Compound	System	Method	Remark	Result
an α-In2Se3-type monolayer of Al2Se2Te (Se-Al-Te-Al-Se from the bottom)	in a form with sixfold metals and the middle anion off-centre, on the polar form's lattice	r2SCAN	not checked against measurements	relative energy with respect to the polar structure 48.64 meV per 5-atom cell
amorphous oxide with a metal composition of In:Ga:Zn = 2:1:2	O atom (bonded to 2 In, 1 Ga and 1 Zn; 3.35 Å from the defect) at interstitial H (charge -1; as a hydroxyl; nearest metals Ga at 2.3 Å, Ga at 2.5 Å, Ga at 2.6 Å, Zn at 2.6 Å and In at 2.6 Å)	r2SCAN	not checked against measurements; a learned potential made the glass; metals trap two of the electrons, and in HSE06 such forms are almost never as stable as charge +1; includes a lasting rearrangement of the glass; without the cell's charged background, about 0.2 eV higher per unit of positive charge; with the core hole its sign may differ	initial-state contribution to the O 1s binding energy shift from the average over O atoms in the defect-free film -0.23 eV; initial-state ΔBE(O 1s) vs. the same atom without the defect -0.07 eV
H interstitial near the amorphous HfO2/amorphous In2O3 interface	0.9 Å deep in the amorphous In2O3 measured from interface #1, number of bonds: 1 to O for charge +1 e, 1 to In for charge -1 e	TASK	one site in one model; one charge is only metastable; its depth differs with its charge; the same calculation in HSE06 missed its lab check	+1/-1 trap level above the valence band edge of amorphous In2O3 2.87 eV
amorphous oxide with a metal composition of In:Ga:Zn = 1:3:2	O atom (bonded to 1 In, 1 Ga and 2 Zn; 3.33 Å from the defect) at an O vacancy (charge 0; the missing O was bonded to 2 Ga and 1 Zn; nearest metals Ga at 1.5 Å, Ga at 1.5 Å, Zn at 2.0 Å, Ga at 2.9 Å and Zn at 3.5 Å)	LAK on r2SCAN geometries	such values missed their lab check; a learned potential made the glass	¹⁷O NMR quadrupolar coupling parameter C_Q 3.11 MHz